{"formula": "Ga2NP", "sg": "P3m1", "case": "(11-20) surface, 3.5 Å film", "xc": "PW91", "electron affinity [eV]": 3.20}
{"formula": "CaMn2PAs(11-20) surface", "sg": "P3m1, #156", "case": "3.7 Å film", "xc": "r2SCAN", "density of states within about 0.2 eV of the Fermi level [states/eV per atom]": 0.563, "spin polarisation near the Fermi level [%]": -49.50, "largest spin moment on one atom [μB]": 3.083}